Simulation summary

r2SCAN+rVV10 run on MgMnF4(001) surface [C2/c, no. 15], 7.3 Å film finished: CBM depth below vacuum = 3.01 eV